Calculated properties

At the RPBE level, O vacancy in the vicinity of the a-Al2O3/a-HfO2 interface (0.9 Å into the amorphous Al2O3 from interface 1, total charge 0, reaction: the O vacancy + H2 → 2 H on its cations) (remark: one path at one site in one model; the products have a lower arrangement; not checked against measurements) shows an energy of the final state with respect to the neutral site plus free H2 of 0.30 eV. According to r²SCAN, O vacancy in the vicinity of the a-In2O3/a-HfO2 interface (1.0 Å into the amorphous HfO2 from interface 1, total charge 0, reaction: the O vacancy + H2 → 2 H on its cations) (remark: one path at one site in one model; an end point may not be fully relaxed; may include a change elsewhere in the stack; the path dips below its end; not checked against measurements) has an energy of the final state with respect to the neutral site plus free H2 of -0.07 eV. At the RPBE level, O vacancy in the vicinity of the a-In3GaZn2O8/a-Al2O3 interface (2.1 Å into the amorphous Al2O3 from interface 2, total charge 0, reaction: the O vacancy + H2 → 2 H on its cations) (remark: one path at one site in one model; may include a change elsewhere in the stack; not checked against measurements) shows an energy of the final state with respect to the neutral site plus free H2 of 0.20 eV. At the HSE06 level, an O-vacancy defect close to the Al2O3 (amorphous)/ZnO(11-20) heterointerface (0.5 Å into the amorphous Al2O3 from interface 1, total charge 0, reaction: the O vacancy + H2 → 2 H on its cations) (remark: one path at one site in one model; the products have a lower arrangement; not checked against measurements) shows an energy of the final state with respect to the neutral site plus free H2 of 0.00 eV. At the HISS level, a single oxygen vacancy near the interface between (100)-oriented orthorhombic Hf0.5Zr0.5O2 and the amorphous Al2O3 beneath it (0.7 Å into the amorphous Al2O3 from interface 1, total charge 0, reaction: the O vacancy + H2 → 2 H on its cations) (remark: one path at one site in one model; may include a change elsewhere in the stack; not checked against measurements) shows an energy of the final state with respect to the neutral site plus free H2 of -1.45 eV. At the r²SCAN level, a single oxygen vacancy near the interface between (100)-oriented orthorhombic HfO2 and the amorphous SiO2 beneath it (0.7 Å into the orthorhombic HfO2 from interface 1, total charge 0, reaction: among the atoms of the O vacancy + H2, a step that breaks O-Si and forms Hf-O and Hf-H) (remark: one path at one site in one model; not checked against measurements) shows an energy of the final state with respect to the neutral site plus free H2 of -1.43 eV. At the RPBE level, O vacancy in the vicinity of the a-InGaZn4O7/a-HfO2 interface (0.6 Å into the amorphous InGaZn4O7 from interface 1, total charge 0, reaction: the O vacancy + H2 → 2 H on its cations) (remark: one path at one site in one model; the H2 is bound to the site; the products have a lower arrangement; not checked against measurements) shows an energy of the final state with respect to the neutral site plus free H2 of 0.53 eV. At the RPBE level, an O vacancy near the interface of amorphous HfO2 on amorphous InGa3Zn2O8 (0.2 Å into the amorphous HfO2 from interface 1, total charge 0, reaction: the O vacancy + H2 → 2 H on its cations) (remark: one path at one site in one model; the products have a lower arrangement; not checked against measurements) shows an energy of the final state with respect to the neutral site plus free H2 of 1.19 eV.